According to PBEsol, MnNi2Mg3 (P4/mmm) (remark: not the ground state) has a magnetic moment of 0.0 μ_B/atom.

At the v2-sregTM level, CrPt2In (P4/mmm) shows a magnetic moment of 0.0 μ_B/atom.

According to PBEsol, VLuPO (No. 51) (+2% biaxial strain parallel to (100), zero out-of-plane strain) has a magnetic moment of 0.0 μ_B/atom.

According to AM05, Co3W (No. 223) (ferromagnetic order) has a magnetic moment of 0.7 μ_B/atom.

At the HSE06 level, MnSnO4 (No. 14) shows a magnetic moment of 0.0 μ_B/atom.

At the PBEsol+SOC level, CrRbSe2 (No. 166) (in the CsCrSe2 lattice) shows a magnetic moment of 0.8 μ_B/atom.

According to HSEsol, MnYC2 (No. 63) (AFM ↑↑↓↓) has a magnetic moment of 0.0 μ_B/atom.

At the r²SCAN level, Cu3Co (No. 65) (in the CoPt3 lattice) shows a magnetic moment of 0.5 μ_B/atom.

According to vdW-DF2, MoNaRbF6 (No. 149) has a magnetic moment of 0.2 μ_B/atom.

According to r²SCAN, V2CrCsO7 (No. 13) has a magnetic moment of 0.3 μ_B/atom.

At the HSE06 level, potassium hexafluoroosmate(V) (KOsF6) (No. 148) shows a magnetic moment of 0.4 μ_B/atom.

At the LDA level, Au2V (No. 71) (remark: not the ground state) shows a magnetic moment of 0.6 μ_B/atom.